Simulation summary

| Crystal | Space group | Theory | Energy cost of the most favourable interchange of two atoms of different species [eV] |
|---|---|---|---|
| spinel CdIn$_{2}$Se$_{4}$ | - | r2SCAN meta-GGA | 0.39 |
| Nb5Ge4 | Pnma | r2SCAN meta-GGA | 3.04 |